At the DFT (r2SCAN) level, Sc6As2P3Se (C2/m, No. 12) shows a reflectance (450 nm) of 38 %, a reflectance (550 nm) of 39 %, a reflectance (633 nm) of 39 % and a reflectance (650 nm) of 38 %.